DFT results

When Rb3NbO4 (Imm2) is calculated with DFT-LDA, the hole mass (harmonic mean over directions) is 3.006 m_e.

When MgCd2ZnTe4 (R3m) is calculated with BEEF-vdW, the formation energy is -0.6 eV per atom.